| Compound | Symmetry | Method | Result |
|---|---|---|---|
| PrGdCu2O2S2 | P4mm | r²SCAN | Gd–O nearest-neighbor distance 2.26 Å; Pr–O nearest-neighbor distance 2.34 Å; Cu–S nearest-neighbor distance 2.38 Å |
| Rb3BiPu2Se6 | C2/m | r²SCAN+rVV10 | Pu–Se nearest-neighbor distance 2.94 Å; Bi–Se nearest-neighbor distance 2.97 Å; Rb–Se nearest-neighbor distance 3.41 Å |
| Ba2MgAu3Bi4 | P-4m2 | r²SCAN+rVV10 | Au–Bi nearest-neighbor distance 2.78 Å; Mg–Bi nearest-neighbor distance 2.94 Å; Ba–Au nearest-neighbor distance 3.72 Å |
| Li6Nd(BO3)3 | P21/c | r²SCAN | B–O nearest-neighbor distance 1.35 Å; Li–O nearest-neighbor distance 1.87 Å; Nd–O nearest-neighbor distance 2.38 Å |
| NaGeNbO5 | C2/c | r²SCAN | Ge–O nearest-neighbor distance 1.75 Å; Nb–O nearest-neighbor distance 1.94 Å; Na–O nearest-neighbor distance 2.33 Å |
| Li4Ce3AgSe8 | R-3m | r²SCAN | Li–Se nearest-neighbor distance 2.83 Å; Ce–Se nearest-neighbor distance 2.88 Å; Ag–Se nearest-neighbor distance 2.91 Å |
| NiIrTe4 | P2/m | r²SCAN+rVV10 | Ni–Te nearest-neighbor distance 2.56 Å; Ir–Te nearest-neighbor distance 2.63 Å |
| V2P5O16 | P2/c | r²SCAN+U | P–O nearest-neighbor distance 1.49 Å; V–O nearest-neighbor distance 1.88 Å |
| La2Ag2As3 | C2/m | r²SCAN | d_NN(As–As) 2.47 Å; Ag–As nearest-neighbor distance 2.64 Å; La–As nearest-neighbor distance 2.98 Å |
| LaScPd | P4/nmm | r²SCAN | Sc–Pd nearest-neighbor distance 2.73 Å; La–Pd nearest-neighbor distance 2.81 Å |
| C24H22N8O8Zn | P-1 | r²SCAN+rVV10 | O–H nearest-neighbor distance 0.97 Å; N–H nearest-neighbor distance 1.02 Å; C–H nearest-neighbor distance 1.08 Å; O–N nearest-neighbor distance 1.25 Å; C–N nearest-neighbor distance 1.33 Å; d_NN(C–C) 1.38 Å |
| Ti5Ir4Ga | P4/mmm | r²SCAN | Ti–Ir nearest-neighbor distance 2.67 Å; Ti–Ga nearest-neighbor distance 2.73 Å |
| BaPd3P | P4/nmm | r²SCAN | Pd–P nearest-neighbor distance 2.37 Å; Ba–Pd nearest-neighbor distance 3.15 Å |
| HfRh2IrB | P4/mmm | r²SCAN | Ir–B nearest-neighbor distance 2.05 Å; Rh–B nearest-neighbor distance 2.06 Å; Hf–Rh nearest-neighbor distance 2.91 Å |
| Li4ScSbO6 | C2 | r²SCAN | Sb–O nearest-neighbor distance 1.99 Å; Sc–O nearest-neighbor distance 2.09 Å; Li–O nearest-neighbor distance 2.10 Å |
| Pb2B2O5 | P1 | r²SCAN | B–O nearest-neighbor distance 1.36 Å; Pb–O nearest-neighbor distance 2.24 Å |
| (NH4)2In2B2P4O16(OH)2 | P-1 | r²SCAN | H–O nearest-neighbor distance 0.97 Å; N–H nearest-neighbor distance 1.03 Å; B–O nearest-neighbor distance 1.45 Å; P–O nearest-neighbor distance 1.51 Å; In–O nearest-neighbor distance 2.12 Å |
| Hg(SeH)I | R3m | r²SCAN+rVV10 | H–Se nearest-neighbor distance 1.48 Å; Hg–Se nearest-neighbor distance 2.71 Å; Hg–I nearest-neighbor distance 2.72 Å |
| K3O | C2/m | r²SCAN+rVV10 | K–O nearest-neighbor distance 2.60 Å |
| NaInCl3 | R3 | r²SCAN+rVV10 | In–Cl nearest-neighbor distance 2.52 Å; Na–Cl nearest-neighbor distance 2.73 Å |
| Y2RuCu | Fm-3m | r²SCAN | Y–Cu nearest-neighbor distance 2.96 Å; Y–Ru nearest-neighbor distance 2.96 Å |
| Ba3MnHf2O9 | P-3m1 | r²SCAN+U | Mn–O nearest-neighbor distance 1.95 Å; Hf–O nearest-neighbor distance 2.07 Å; Ba–O nearest-neighbor distance 2.86 Å |
| Y5AlSn2 | I4/mcm | r²SCAN | Y–Sn nearest-neighbor distance 3.08 Å; Y–Al nearest-neighbor distance 3.33 Å |
| TaFe3 | R3m | r²SCAN | d_NN(Fe–Fe) 2.39 Å; Ta–Fe nearest-neighbor distance 2.76 Å |
| o'-P2O5 | Pnma | r²SCAN+rVV10 | P–O nearest-neighbor distance 1.44 Å |
| Y(SH)S | P21/m | r²SCAN | H–S nearest-neighbor distance 1.34 Å; Y–S nearest-neighbor distance 2.73 Å |
| Rb2LiGdI6 | Fm-3m | r²SCAN+rVV10 | Li–I nearest-neighbor distance 2.91 Å; Gd–I nearest-neighbor distance 3.01 Å; Rb–I nearest-neighbor distance 4.19 Å |
| Ba8RhPt2In | P2/m | r²SCAN | Ba–Rh nearest-neighbor distance 3.03 Å; Ba–Pt nearest-neighbor distance 3.15 Å; Ba–In nearest-neighbor distance 3.45 Å |
| YCd4O(BO3)3 | Cm | r²SCAN | B–O nearest-neighbor distance 1.37 Å; Y–O nearest-neighbor distance 2.22 Å; Cd–O nearest-neighbor distance 2.27 Å |
| VMoPt14 | P4/mmm | r²SCAN | Mo–Pt nearest-neighbor distance 2.73 Å; d_NN(Pt–Pt) 2.73 Å; V–Pt nearest-neighbor distance 2.73 Å |
| CsHoZnTe3 | Cmcm | r²SCAN+rVV10 | Zn–Te nearest-neighbor distance 2.63 Å; Ho–Te nearest-neighbor distance 3.05 Å; Cs–Te nearest-neighbor distance 3.81 Å |
| RbAmTe2 | P63/mmc | r²SCAN+rVV10 | Am–Te nearest-neighbor distance 3.16 Å; Rb–Te nearest-neighbor distance 3.65 Å |